Formula & Space group & Case & Method & Remark & Result & measured \\
\hline
Co6Cd2CN & P4/mmm & - & PBE & doubtful & DOS within ~0.2 eV of E_F 1.030 states/eV per atom & - \\
VTaO₄ & Cmc2₁, #36 & at 10 gigapascals & PBEsol & - & net magnetic moment μ 0.33 Bohr magnetons per atom & - \\
B₂NP & R3m, #160 & biaxially strained by +0.75% in the (0001) plane & PBE & - & mean atomic volume 9.0 Å^3/atom & - \\
3R-NbSe2 & R3m & -4.5% biaxial strain in the (0001) plane, other dimensions held & optB88-vdW & - & calculated electronic band gap 0.00 eV & unstrained NbSe2 (2H, P63/mmc): band gap = 0 eV (a metal, no gap) \\
TaNbAl₆ & C2/m, #12 & - & LDA & - & DOS within ~0.2 eV of E_F 0.133 states/eV per atom & - \\
Pt₃Cu₃SnSb & Pmm2, #25 & - & SevenNet-l3i5 (machine-learned potential) & without LO-TO splitting & highest optical phonon frequency at Γ 180 1/cm & - \\
tetragonal SrZrO3 & I4/mcm & - & PBE & without LO-TO splitting & highest optical phonon frequency at Γ 776 1/cm & - \\
NbVP2 & Imm2 & - & revTPSS & - & mean magnitude of the group velocity on the Fermi surface 2.548 10⁵ m/s & - \\
W₂MoN₃ & P6̄m2, #187 & - & LDA & - & mean atomic volume 9.9 Å^3/atom & - \\
Al₄Se₃S & P3m1, #156 & biaxially strained by -1.5% in the (0001) plane & PBE+D3(BJ) & - & mean atomic volume 23.2 Å^3/atom & - \\
Cs₂Ge₂Br₃I₃ & Cm, #8 & biaxially strained by -3.6% in the (001) plane & PET-OMat-S (machine-learned potential) & - & mean atomic volume 40.8 Å^3/atom & - \\
Sc2La & Fd-3m & - & PBE & - & mean atomic volume 30.6 Å^3/atom & - \\